DFT results

crystal, system, method, remark, quadrupole coupling C_Q of ¹⁷O [MHz]
amorphous InGaZnO₄ quenched at 3 K/ps, "O atom (bonded to 1 In, 1 Ga and 2 Zn; 3.20 Å from the defect) at interstitial H (charge -1; as a hydroxyl; nearest metals Zn at 2.3 Å, Zn at 2.6 Å, Zn at 2.6 Å, In at 2.7 Å and Zn at 2.9 Å)", HSE06 on r²SCAN geometries, "such values missed their lab check; a learned potential made the glass; metals trap two of the electrons, and in HSE06 such forms are almost never as stable as charge +1; includes a lasting rearrangement of the glass", 3.32